Relaxed structures from a DFT study of Sc on Sn's site in Zn2SnO4 (P4122)

They can include metastable forms and reference structures, such as a clean host or a free molecule. Learned potentials proposed many of the starting structures, and made any amorphous part.

A periodic cell (O64ScSn15Zn32, charge +1), relaxed in HSE06 with forces of up to 0.24 eV/Å left:
112
Lattice="6.133 6.133 -8.6148 6.133 -6.133 -8.6148 -6.133 6.133 -8.6148" pbc="T T T"
Zn 4.782 6.141 -23.72
O 4.554 3.215 -21.648
O 4.574 6.064 -21.621
Zn 6.141 4.752 -21.543
O 7.716 3.19 -21.427
Zn 4.577 7.673 -20.473
O 2.942 4.554 -19.493
Sn 7.568 3.063 -19.383
O 6.215 4.566 -19.444
O 2.905 1.615 -19.322
O 6.164 1.58 -19.261
O 9.056 1.583 -19.281
O 2.933 7.709 -19.297
Zn 4.601 4.598 -18.322
O 1.485 2.964 -17.354
O 7.65 0.123 -17.255
O 7.745 2.967 -17.317
O 1.566 6.187 -17.292
O 1.589 9.017 -17.338
O 10.746 0.123 -17.207
Sn 9.198 1.441 -17.231
Zn 6.222 1.61 -17.165
Sc 3.066 1.701 -17.231
O 4.564 6.188 -17.169
Sn 3.065 7.537 -17.231
O 4.646 2.964 -17.11
Zn 1.53 4.598 -16.14
Zn 1.604 10.515 -16.047
O 6.014 1.536 -15.152
O -0.035 1.58 -15.2
O 9.341 1.583 -15.181
O 3.197 7.709 -15.166
O 5.986 -1.511 -15.082
O 3.224 1.615 -15.14
Sn -1.438 3.064 -15.078
Zn -1.381 6.15 -15.077
Zn 4.747 6.132 -15.065
O -0.065 7.719 -15.13
Sn -1.443 9.206 -15.089
O -0.055 10.695 -15.054
O 9.342 -1.566 -15.005
Zn 4.607 0.033 -15.012
Sn 4.684 3.082 -15.026
O -0.084 4.566 -15.018
O 3.189 4.553 -14.966
O 6.062 4.563 -15.003
O 3.203 -1.629 -14.904
Zn 7.677 1.548 -14.015
Zn 1.575 1.556 -13.993
Zn 1.553 7.675 -13.989
O 4.574 -2.942 -12.991
Zn 6.136 -1.362 -12.954
O -1.586 3.189 -13.034
O 4.553 3.228 -12.975
O -1.586 6.051 -12.975
O 4.553 6.063 -12.955
O 7.709 -2.907 -12.874
Sn 3.08 -1.463 -12.871
Sn 9.206 -1.431 -12.941
O 1.584 -0.083 -12.872
O 4.55 -0.073 -12.941
O 7.71 -0.068 -12.893
O 7.689 3.191 -12.856
Sn 3.053 4.703 -12.902
Zn -0.011 4.751 -12.918
Zn 6.127 4.771 -12.892
O 1.575 3.214 -12.814
O 1.555 6.066 -12.841
Zn -1.579 7.69 -11.855
Zn 4.566 1.563 -11.831
O -3.206 4.503 -10.943
Sn 7.58 -3.047 -10.823
O 2.922 -1.589 -10.837
O 6.199 -1.57 -10.843
Zn 1.378 0.017 -10.771
Zn 7.516 -0.002 -10.782
Sn 1.441 3.073 -10.759
Sn 7.571 3.056 -10.789
O 0.052 4.561 -10.793
O 2.921 4.567 -10.84
O 6.277 4.621 -10.765
O 6.251 -4.596 -10.696
O 0.063 1.586 -10.718
O 2.921 1.593 -10.672
O 6.203 1.574 -10.727
Zn 1.348 6.141 -10.742
Zn -1.607 4.382 -9.8
Zn 4.583 -1.512 -9.699
Zn 4.603 4.595 -9.697
Zn 6.042 -4.523 -8.681
O 1.571 0.095 -8.666
O 1.579 2.948 -8.702
O 4.559 0.095 -8.566
Zn -0.005 1.387 -8.611
Zn 6.135 1.387 -8.621
Sn 3.064 1.463 -8.618
O -3.808 5.876 -8.62
O -2.329 5.876 -8.613
O 4.518 -3.166 -8.529
O -1.592 2.884 -8.509
O 4.551 2.947 -8.53
Zn 1.546 -1.512 -7.533
Zn 1.527 4.596 -7.535
O 3.209 1.593 -6.562
O -0.073 1.574 -6.506
O 3.208 -1.589 -6.395
Sn -1.441 3.056 -6.442
Zn 1.565 1.562 -5.402
Sn 3.051 -1.464 -4.362
O 1.58 -0.073 -4.291
Zn -1.546 1.547 -3.218
Zn 1.523 0.032 -2.22

A periodic cell (O64ScSn15Zn32, charge -1), relaxed in HSE06 with forces of up to 0.11 eV/Å left:
112
Lattice="6.133 6.133 -8.6148 6.133 -6.133 -8.6148 -6.133 6.133 -8.6148" pbc="T T T"
Zn 4.751 6.137 -23.698
O 4.544 3.204 -21.635
O 4.557 6.061 -21.592
Zn 6.131 4.751 -21.539
O 7.718 3.201 -21.447
O 2.936 4.561 -19.479
O 6.207 1.575 -19.355
Sn 7.572 3.067 -19.386
O 6.21 4.564 -19.441
O 2.914 1.587 -19.325
O 9.064 1.589 -19.294
O 2.933 7.716 -19.292
Zn 4.584 4.55 -18.286
O 7.704 0.084 -17.286
O 1.541 2.948 -17.327
O 7.725 2.941 -17.329
O 1.57 6.209 -17.281
O 1.582 9.053 -17.326
O 4.582 0.04 -17.182
O 10.694 0.085 -17.179
Zn 0.05 1.393 -17.216
Sc 3.066 1.39 -17.233
Zn 6.083 1.392 -17.248
Sn 9.198 1.45 -17.234
O 4.562 6.208 -17.184
Sn 3.067 7.569 -17.231
O 4.59 2.947 -17.137
Zn 1.548 4.551 -16.179
Zn 7.673 4.576 -16.151
Zn 1.542 10.721 -16.171
O 9.335 1.589 -15.172
O 3.199 7.716 -15.171
Zn 4.716 0.013 -15.111
O -0.075 1.576 -15.109
O 3.218 1.587 -15.14
O 6.061 1.573 -15.124
Sn -1.44 3.068 -15.078
Sn 4.674 3.059 -15.1
Zn -1.388 6.133 -15.076
Zn 4.747 6.126 -15.08
O -0.078 7.708 -15.127
Sn -1.448 9.201 -15.077
O 3.193 -1.597 -14.983
O 9.329 -1.583 -14.985
O -0.078 4.565 -15.024
O 3.196 4.561 -14.987
O 6.056 4.56 -15.019
O -0.08 10.689 -15.023
Zn 1.59 1.556 -14.02
Zn 7.677 1.554 -14.01
Zn 1.553 7.686 -14
O 4.54 -2.937 -13.019
O 4.561 -0.08 -12.972
O -1.587 3.201 -13.017
O 4.554 3.211 -13.018
O -1.574 6.059 -12.976
O 4.556 6.066 -12.974
Sn 3.066 -1.441 -12.927
Zn 6.134 -1.385 -12.926
Sn 9.195 -1.441 -12.92
O 1.573 -0.073 -12.874
O 7.709 -0.067 -12.876
Sn 3.071 4.691 -12.932
Zn 6.13 4.747 -12.924
Zn 0 4.751 -12.926
O 1.575 6.06 -12.872
O 7.711 -2.921 -12.831
O 1.588 3.205 -12.829
O 7.724 3.196 -12.832
Zn 4.583 1.558 -11.867
Zn -1.554 1.553 -11.849
Zn -1.591 7.688 -11.83
O 2.932 -1.584 -10.866
O -3.193 4.535 -10.867
O 2.936 4.55 -10.866
O 6.209 -1.573 -10.832
Zn 1.387 0 -10.774
Zn 7.518 -0.007 -10.77
Sn 1.447 3.067 -10.772
Sn 7.577 3.067 -10.772
O 0.08 4.556 -10.828
O 6.211 4.558 -10.828
Zn 1.381 6.137 -10.767
O 6.203 -4.561 -10.726
Sn 7.59 -3.076 -10.749
O 0.077 1.575 -10.723
O 2.935 1.587 -10.677
O 6.207 1.573 -10.726
Zn 4.591 -1.558 -9.699
Zn -1.542 4.589 -9.68
Zn 4.592 4.597 -9.695
O 1.574 0.078 -8.666
O 1.586 2.938 -8.71
O -4.584 6.172 -8.669
O 4.558 0.077 -8.569
Zn -0.002 1.386 -8.617
Sn 3.066 1.448 -8.617
Zn 6.134 1.387 -8.618
O 4.539 -3.192 -8.52
O -1.582 2.921 -8.524
O 4.547 2.938 -8.525
Zn 1.539 4.597 -7.54
O 3.198 1.587 -6.557
O -0.074 1.573 -6.509
Sn -1.445 3.066 -6.464
O 3.199 -1.584 -6.37
O -0.08 4.558 -6.407
Zn 1.549 1.558 -5.368
Sn 3.065 -1.442 -4.308
O 1.571 -0.08 -4.263
Zn -1.545 1.554 -3.227
Zn 1.414 0.012 -2.124

A periodic cell (O64ScSn15Zn32, net moment 1 μB), relaxed in HSE06:
112
Lattice="6.133 6.133 -8.6148 6.133 -6.133 -8.6148 -6.133 6.133 -8.6148" pbc="T T T"
Zn 4.754 6.132 -23.694
O 4.543 3.203 -21.635
O 4.557 6.057 -21.595
O 7.718 3.191 -21.451
Zn 6.126 4.744 -21.541
Zn 4.58 7.679 -20.472
O 2.935 4.552 -19.481
Sn 7.573 3.059 -19.395
O 6.208 4.55 -19.441
O 2.921 1.591 -19.313
O 6.186 1.561 -19.308
O 9.058 1.583 -19.295
O 2.936 7.718 -19.293
Zn 4.584 4.552 -18.294
O 1.582 0.046 -17.274
O 7.684 0.102 -17.278
O 7.723 2.936 -17.326
O 1.546 2.963 -17.328
O 1.566 6.21 -17.284
O 1.591 9.056 -17.331
O 10.696 0.072 -17.183
Zn 0.034 1.374 -17.227
Sn 9.213 1.44 -17.237
Sc 2.998 1.482 -17.224
Zn 6.167 1.506 -17.198
O 4.56 6.2 -17.181
Sn 3.064 7.562 -17.233
O 4.605 2.917 -17.13
Zn 1.538 4.575 -16.171
Zn 1.535 10.715 -16.171
O 9.341 1.581 -15.177
O 3.202 7.73 -15.177
O 6.025 -1.532 -15.051
O 3.255 1.547 -15.149
O -0.064 1.571 -15.124
O 6.064 1.573 -15.123
Sn -1.435 3.062 -15.081
Sn 4.681 3.072 -15.084
Zn -1.389 6.133 -15.081
Zn 4.752 6.14 -15.077
O -0.079 7.706 -15.131
Sn -1.448 9.199 -15.078
O 3.218 -1.554 -14.999
O 9.325 -1.587 -14.989
Zn 4.732 0.053 -14.975
O 3.193 4.546 -14.986
O -0.079 4.564 -15.026
O 6.057 4.565 -15.02
O -0.078 10.687 -15.023
Zn 1.587 1.542 -14.016
Zn 7.699 1.552 -13.998
Zn 1.549 7.678 -14.011
O 4.543 -2.929 -13.028
O -1.585 3.199 -13.022
O 4.551 3.212 -13.016
O -1.574 6.055 -12.975
O 4.555 6.067 -12.98
Sn 3.061 -1.451 -12.92
Zn 6.135 -1.399 -12.91
Sn 9.195 -1.443 -12.925
O 1.575 -0.082 -12.875
O 4.561 -0.083 -12.935
O 7.703 -0.074 -12.878
Zn 0.003 4.747 -12.939
Sn 3.066 4.697 -12.925
Zn 6.133 4.758 -12.917
O 1.571 6.062 -12.87
O 7.703 -2.919 -12.838
O 1.597 3.196 -12.839
O 7.722 3.197 -12.835
Zn 4.582 1.567 -11.842
Zn -1.595 7.686 -11.842
O 2.928 -1.596 -10.863
O -3.191 4.533 -10.877
O 2.933 4.549 -10.863
Sn 7.584 -3.074 -10.763
O 6.208 -1.577 -10.826
Zn 1.382 -0.008 -10.771
Zn 7.516 -0.007 -10.771
Sn 1.456 3.057 -10.782
Sn 7.575 3.064 -10.777
O 0.086 4.549 -10.839
O 6.219 4.564 -10.825
Zn 1.381 6.131 -10.763
O 6.207 -4.565 -10.721
O 0.077 1.573 -10.725
O 2.934 1.58 -10.676
O 6.209 1.572 -10.723
Zn -1.542 4.463 -9.775
Zn 4.589 -1.557 -9.694
Zn 4.595 4.581 -9.699
O 1.571 0.075 -8.67
O 1.585 2.937 -8.717
O 4.556 0.075 -8.57
Zn 0 1.379 -8.62
Sn 3.065 1.443 -8.614
Zn 6.13 1.391 -8.619
O -1.518 6.136 -8.639
O 4.544 -3.203 -8.524
O -1.583 2.92 -8.533
O 4.546 2.931 -8.525
Zn 1.548 -1.543 -7.532
Zn 1.539 4.595 -7.545
O 3.198 1.585 -6.557
O -0.074 1.59 -6.517
Sn -1.444 3.078 -6.473
O 3.203 -1.59 -6.378
Zn 1.552 1.556 -5.375
Sn 3.064 -1.443 -4.323
O 1.575 -0.077 -4.264
Zn -1.544 1.553 -3.231
Zn 1.428 0.011 -2.128

A periodic cell (O64ScSn15Zn32, net moment 1 μB), relaxed in HSE06 with forces of up to 0.14 eV/Å left:
112
Lattice="6.133 6.133 -8.6148 6.133 -6.133 -8.6148 -6.133 6.133 -8.6148" pbc="T T T"
Zn 4.755 6.133 -23.7
O 4.538 3.198 -21.629
O 4.563 6.062 -21.596
Zn 6.13 4.745 -21.529
O 7.717 3.198 -21.441
Zn 4.583 7.679 -20.454
O 2.939 4.55 -19.479
Sn 7.567 3.061 -19.38
O 6.213 4.563 -19.439
O 2.884 1.558 -19.315
O 6.196 1.571 -19.333
O 9.061 1.583 -19.289
O 2.932 7.727 -19.288
Zn 4.595 4.576 -18.295
O 7.7 0.074 -17.28
O 1.525 2.92 -17.338
O 7.724 2.931 -17.323
O 1.573 6.202 -17.284
O 1.583 9.054 -17.322
O 4.542 0.042 -17.192
O 10.726 0.106 -17.193
Zn 6.098 1.387 -17.234
Sn 9.184 1.44 -17.229
Sc 3.13 1.491 -17.234
O 4.565 6.21 -17.181
Sn 3.07 7.565 -17.23
O 4.593 2.964 -17.136
Zn 1.549 4.557 -16.17
Zn 7.678 4.578 -16.154
Zn 1.543 10.611 -16.087
O -0.052 1.564 -15.161
O 9.346 1.58 -15.172
O 3.196 7.719 -15.17
Zn 4.698 0.013 -15.106
O 3.215 1.594 -15.147
O 6.061 1.567 -15.135
Sn -1.44 3.061 -15.071
Sn 4.688 3.06 -15.087
Zn -1.381 6.129 -15.078
Zn 4.746 6.127 -15.08
O -0.076 7.708 -15.127
Sn -1.455 9.191 -15.072
O 3.191 -1.598 -14.972
O 9.335 -1.583 -14.989
O -0.075 4.552 -15.025
O 3.199 4.552 -14.985
O 6.06 4.559 -15.019
O -0.084 10.684 -15.016
Zn 1.594 1.555 -14.008
Zn 7.679 1.553 -14.007
Zn 1.552 7.681 -13.994
O 4.543 -2.936 -13.017
O 4.557 -0.075 -12.972
O -1.583 3.192 -13.015
O 4.558 3.214 -13.013
O -1.576 6.052 -12.975
O 4.558 6.063 -12.973
Sn 3.07 -1.443 -12.913
Zn 6.135 -1.373 -12.936
Sn 9.2 -1.436 -12.926
O 1.573 -0.077 -12.875
O 7.713 -0.066 -12.874
Zn 0.004 4.747 -12.922
Sn 3.067 4.693 -12.925
Zn 6.126 4.742 -12.93
O 1.573 6.059 -12.868
O 7.715 -2.921 -12.839
O 1.587 3.204 -12.829
O 7.729 3.199 -12.827
Zn 4.58 1.558 -11.86
Zn 4.571 7.687 -11.851
Zn -1.588 7.678 -11.832
O 2.93 -1.591 -10.859
O 2.938 4.549 -10.863
O -3.218 4.574 -10.853
Sn 7.584 -3.058 -10.774
O 6.207 -1.569 -10.831
Zn 1.387 0.002 -10.771
Zn 7.517 0.003 -10.773
Sn 1.448 3.068 -10.769
Sn 7.575 3.072 -10.77
O 0.079 4.554 -10.826
O 6.23 4.589 -10.816
Zn 1.376 6.133 -10.768
O 6.207 -4.562 -10.724
O 0.079 1.574 -10.719
O 2.934 1.586 -10.678
O 6.206 1.584 -10.721
Zn 4.584 -1.542 -9.705
Zn -1.535 4.579 -9.681
Zn 4.592 4.593 -9.696
Zn 6.103 -4.619 -8.652
O 1.577 0.074 -8.666
O 1.587 2.932 -8.708
O 4.56 0.075 -8.566
Zn 0.002 1.389 -8.615
Sn 3.067 1.444 -8.62
Zn 6.132 1.381 -8.618
O -4.581 6.126 -8.623
O 4.544 -3.199 -8.527
O -1.589 2.923 -8.521
O 4.55 2.938 -8.522
Zn 1.537 4.582 -7.536
O 3.2 1.581 -6.56
O -0.077 1.572 -6.512
Sn -1.442 3.065 -6.462
O 3.205 -1.596 -6.371
O -0.088 4.565 -6.412
Zn 1.551 1.566 -5.393
Sn 3.069 -1.45 -4.316
O 1.572 -0.079 -4.291
Zn 1.413 0.042 -2.238

A periodic cell (O64ScSn15Zn32, charge +1), relaxed in DD-RSH-CAM:
112
Lattice="6.133 6.133 -8.6148 6.133 -6.133 -8.6148 -6.133 6.133 -8.6148" pbc="T T T"
Zn 4.773 6.142 -23.719
O 4.548 3.216 -21.656
O 4.571 6.05 -21.618
Zn 6.142 4.742 -21.542
O 7.725 3.189 -21.42
Zn 4.585 7.666 -20.472
O 2.94 4.544 -19.506
Sn 7.578 3.07 -19.387
O 6.231 4.561 -19.442
O 2.902 1.62 -19.314
O 6.186 1.592 -19.266
O 9.054 1.596 -19.27
O 2.934 7.718 -19.285
Zn 4.607 4.603 -18.321
O 1.491 2.958 -17.359
O 7.66 0.14 -17.255
O 7.755 2.971 -17.329
O 1.572 6.204 -17.291
O 1.597 9.016 -17.345
O 10.736 0.14 -17.207
Sn 9.198 1.45 -17.231
Zn 6.236 1.632 -17.164
Sc 3.065 1.695 -17.231
O 4.558 6.203 -17.171
Sn 3.065 7.543 -17.231
O 4.638 2.958 -17.102
Zn 1.522 4.604 -16.141
Zn 1.609 10.514 -16.045
O 6 1.544 -15.152
O -0.056 1.592 -15.196
O 9.342 1.595 -15.192
O 3.196 7.717 -15.177
O 5.974 -1.525 -15.076
O 3.228 1.62 -15.148
Sn -1.448 3.07 -15.075
Zn -1.394 6.15 -15.077
Zn 4.736 6.131 -15.065
O -0.083 7.726 -15.129
Sn -1.448 9.209 -15.087
O -0.067 10.688 -15.054
O 9.344 -1.574 -14.997
Zn 4.604 0.031 -14.994
Sn 4.679 3.083 -15.029
O 3.19 4.544 -14.955
O -0.101 4.561 -15.02
O 6.046 4.555 -15.005
O 3.207 -1.638 -14.894
Zn 7.674 1.539 -14.012
Zn 1.571 1.552 -13.995
Zn 1.546 7.666 -13.99
O 4.563 -2.942 -13.002
O -1.595 3.189 -13.042
O 4.543 3.226 -12.988
O -1.592 6.037 -12.974
O 4.548 6.045 -12.955
O 7.72 -2.907 -12.859
Sn 3.075 -1.469 -12.871
Zn 6.134 -1.378 -12.948
Sn 9.211 -1.436 -12.947
O 1.589 -0.096 -12.873
O 4.544 -0.09 -12.937
O 7.715 -0.088 -12.892
Zn -0.012 4.742 -12.919
Sn 3.052 4.698 -12.9
Zn 6.128 4.755 -12.899
O 1.582 3.216 -12.806
O 7.7 3.19 -12.845
O 1.559 6.05 -12.844
Zn -1.574 7.685 -11.853
Zn 4.57 1.559 -11.828
Zn 4.589 7.672 -11.835
O -3.21 4.495 -10.952
O 2.919 4.559 -10.85
Sn 7.585 -3.051 -10.818
O 2.925 -1.595 -10.848
O 6.217 -1.578 -10.842
Zn 1.391 0.016 -10.77
Zn 7.527 -0.002 -10.781
Sn 1.445 3.077 -10.759
Sn 7.578 3.054 -10.787
O 0.064 4.555 -10.793
O 6.289 4.608 -10.771
O 6.263 -4.589 -10.695
O 0.081 1.593 -10.718
O 2.919 1.604 -10.661
O 6.219 1.581 -10.727
Zn 1.357 6.141 -10.743
Zn -1.612 4.381 -9.802
Zn 4.588 -1.503 -9.7
Zn 4.608 4.603 -9.697
Zn 6.027 -4.501 -8.683
O 1.577 0.113 -8.664
O 1.587 2.948 -8.713
O 4.553 0.113 -8.568
Zn -0.005 1.397 -8.611
Zn 6.135 1.397 -8.621
Sn 3.065 1.471 -8.616
O -3.798 5.88 -8.621
O -2.339 5.88 -8.611
O 4.508 -3.162 -8.518
O -1.6 2.883 -8.502
O 4.543 2.949 -8.519
Zn 1.542 -1.503 -7.532
Zn 1.522 4.604 -7.535
O 3.211 1.604 -6.571
O -0.089 1.581 -6.505
O 3.205 -1.595 -6.383
Sn -1.448 3.054 -6.445
Zn 1.56 1.559 -5.404
Sn 3.054 -1.469 -4.36
O 1.586 -0.09 -4.295
Zn 1.526 0.031 -2.238

A periodic cell (O64ScSn15Zn32, net moment 1 μB), relaxed in DD-RSH-CAM with forces of up to 0.15 eV/Å left:
112
Lattice="6.133 6.133 -8.6148 6.133 -6.133 -8.6148 -6.133 6.133 -8.6148" pbc="T T T"
Zn 4.746 6.135 -23.707
O 4.527 3.194 -21.636
O 4.553 6.044 -21.594
Zn 6.131 4.741 -21.526
O 7.728 3.198 -21.433
Zn 4.589 7.675 -20.457
O 2.942 4.539 -19.488
Sn 7.576 3.064 -19.385
O 6.23 4.56 -19.441
O 2.868 1.545 -19.313
O 6.213 1.579 -19.345
O 9.056 1.591 -19.277
O 2.931 7.743 -19.279
Zn 4.605 4.585 -18.297
O 1.527 2.915 -17.35
O 7.713 0.087 -17.281
O 7.726 2.932 -17.338
O 1.581 6.216 -17.286
O 1.59 9.043 -17.326
O 4.561 0.07 -17.19
O 10.704 0.127 -17.193
Zn 6.111 1.388 -17.233
Sc 3.148 1.503 -17.245
Sn 9.184 1.454 -17.226
O 4.563 6.227 -17.182
Sn 3.072 7.569 -17.233
O 1.56 -0.023 -17.141
O 4.592 2.973 -17.126
Zn 1.544 4.556 -16.172
Zn 7.673 4.585 -16.156
Zn 1.542 10.536 -16.029
O -0.072 1.573 -15.166
O 3.217 1.599 -15.162
O 9.342 1.59 -15.18
O 3.195 7.727 -15.184
Zn 4.703 0.012 -15.107
O 6.049 1.577 -15.122
Sn -1.448 3.06 -15.072
Sn 4.677 3.058 -15.084
Zn -1.395 6.127 -15.082
Zn 4.738 6.124 -15.08
O -0.093 7.716 -15.124
Sn -1.469 9.191 -15.068
O 3.2 -1.618 -14.953
O 9.332 -1.588 -14.974
O -0.093 4.548 -15.028
O 3.201 4.543 -14.974
O 6.042 4.551 -15.025
O -0.107 10.67 -15.003
Zn 1.586 1.549 -14.017
Zn 7.676 1.548 -14
Zn 1.546 7.669 -13.99
O 4.537 -2.937 -13.024
O 4.555 -0.094 -12.969
O -1.59 3.192 -13.026
O 4.554 3.214 -13.021
O -1.581 6.034 -12.977
O 4.553 6.043 -12.972
Sn 3.071 -1.451 -12.908
Zn 6.134 -1.39 -12.932
Sn 9.2 -1.449 -12.924
O 1.583 -0.092 -12.879
O 7.718 -0.084 -12.87
Zn 0.006 4.733 -12.924
Sn 3.068 4.68 -12.926
Zn 6.125 4.718 -12.944
O 1.581 6.039 -12.87
O 7.721 -2.924 -12.824
O 1.598 3.201 -12.821
O 7.732 3.205 -12.81
Zn 4.589 1.552 -11.859
Zn 4.563 7.681 -11.857
Zn -1.581 7.669 -11.837
O 2.928 -1.594 -10.867
O 2.94 4.54 -10.873
O -3.223 4.582 -10.866
Sn 7.594 -3.056 -10.768
O 6.224 -1.572 -10.827
Zn 1.401 0.004 -10.773
Zn 7.525 0.008 -10.773
Sn 1.456 3.068 -10.774
Sn 7.588 3.089 -10.76
O 0.093 4.548 -10.825
O 6.254 4.602 -10.804
Zn 1.388 6.132 -10.769
O 6.214 -4.551 -10.732
O 0.095 1.58 -10.722
O 2.936 1.595 -10.669
O 6.227 1.601 -10.722
Zn 4.586 -1.53 -9.704
Zn -1.532 4.596 -9.677
Zn 4.596 4.608 -9.689
Zn 6.069 -4.587 -8.672
O 1.585 0.094 -8.666
O 1.594 2.933 -8.723
O 4.556 0.099 -8.57
Zn 0.004 1.401 -8.619
Zn 6.134 1.391 -8.617
Sn 3.07 1.458 -8.622
O 4.52 -3.18 -8.514
O -1.6 2.927 -8.509
O 4.541 2.943 -8.508
Zn 1.535 4.587 -7.538
O 3.2 1.589 -6.573
O -0.093 1.576 -6.516
Sn -1.446 3.06 -6.458
O 3.206 -1.603 -6.363
O -0.099 4.555 -6.41
Zn 1.546 1.568 -5.406
Sn 3.074 -1.462 -4.318
O 1.578 -0.102 -4.326
Zn 1.393 0.07 -2.319

A periodic cell (O64ScSn15Zn32, charge -1), relaxed in DD-RSH-CAM with forces of up to 0.14 eV/Å left:
112
Lattice="6.133 6.133 -8.6148 6.133 -6.133 -8.6148 -6.133 6.133 -8.6148" pbc="T T T"
Zn 4.74 6.137 -23.698
O 4.536 3.204 -21.646
O 4.552 6.043 -21.591
Zn 6.131 4.739 -21.54
O 7.726 3.2 -21.436
Zn 4.585 7.679 -20.464
O 2.935 4.551 -19.49
O 6.224 1.581 -19.354
Sn 7.581 3.067 -19.385
O 6.227 4.558 -19.44
O 2.91 1.593 -19.323
O 9.063 1.596 -19.284
O 2.933 7.724 -19.281
Zn 4.59 4.557 -18.286
O 1.548 0.055 -17.287
O 7.712 0.099 -17.285
O 7.734 2.942 -17.34
O 1.54 2.953 -17.341
O 1.576 6.227 -17.281
O 1.59 9.055 -17.337
O 4.584 0.056 -17.178
O 10.686 0.1 -17.18
Zn 0.045 1.404 -17.22
Sc 3.065 1.406 -17.233
Zn 6.088 1.403 -17.244
Sn 9.198 1.459 -17.234
O 4.556 6.226 -17.184
Sn 3.067 7.58 -17.231
O 4.591 2.953 -17.123
Zn 1.542 4.558 -16.179
Zn 7.669 4.582 -16.151
O 9.336 1.596 -15.183
O 3.198 7.724 -15.182
Zn 4.711 0.013 -15.108
O -0.092 1.582 -15.11
O 3.222 1.593 -15.142
O 6.049 1.58 -15.119
Sn -1.449 3.068 -15.078
Sn 4.669 3.059 -15.096
Zn -1.399 6.133 -15.076
Zn 4.735 6.126 -15.079
O -0.095 7.714 -15.126
Sn -1.457 9.201 -15.078
O 3.194 -1.604 -14.972
O 9.33 -1.591 -14.974
O -0.095 4.559 -15.025
O 3.197 4.552 -14.976
O 6.04 4.556 -15.019
O -0.097 10.683 -15.025
Zn 1.584 1.55 -14.02
Zn 7.675 1.548 -14.008
Zn 1.547 7.679 -14
O 4.532 -2.937 -13.03
O 4.555 -0.098 -12.968
O -1.595 3.2 -13.028
O 4.547 3.211 -13.025
O -1.58 6.042 -12.975
O 4.55 6.048 -12.974
Sn 3.066 -1.45 -12.927
Sn 9.195 -1.451 -12.92
Zn 6.135 -1.397 -12.926
O 1.579 -0.091 -12.875
O 7.715 -0.085 -12.877
Zn 0 4.739 -12.925
Sn 3.071 4.681 -12.932
Zn 6.13 4.735 -12.925
O 1.581 6.042 -12.873
O 7.719 -2.921 -12.823
O 1.596 3.204 -12.818
O 7.732 3.195 -12.821
Zn 4.589 1.551 -11.865
Zn -1.585 7.682 -11.83
O 2.932 -1.592 -10.877
O -3.194 4.529 -10.878
O 2.935 4.542 -10.878
Sn 7.595 -3.076 -10.753
O 6.225 -1.577 -10.831
Zn 1.398 0 -10.774
Zn 7.53 -0.008 -10.771
Sn 1.456 3.066 -10.771
Sn 7.586 3.067 -10.772
O 6.226 4.55 -10.828
O 0.097 4.55 -10.826
Zn 1.392 6.137 -10.766
O 6.215 -4.554 -10.732
O 0.094 1.58 -10.724
O 2.934 1.595 -10.666
O 6.225 1.578 -10.727
Zn 4.596 -1.552 -9.699
Zn -1.537 4.598 -9.679
Zn 4.596 4.602 -9.697
O 1.579 0.095 -8.665
O 1.593 2.938 -8.72
O 4.552 0.095 -8.57
Zn -0.003 1.398 -8.617
Zn 6.135 1.399 -8.618
Sn 3.066 1.457 -8.617
O 4.53 -3.191 -8.509
O -1.59 2.922 -8.514
O 4.539 2.938 -8.515
Zn -4.596 4.597 -7.557
Zn 1.535 4.602 -7.538
O 3.198 1.595 -6.568
O -0.092 1.578 -6.508
Sn -1.455 3.066 -6.465
O 3.2 -1.593 -6.359
O -0.095 4.55 -6.408
Zn 1.543 1.552 -5.37
Sn 3.066 -1.451 -4.308
O 1.577 -0.098 -4.267
Zn -1.542 1.548 -3.229
Zn 1.419 0.012 -2.128
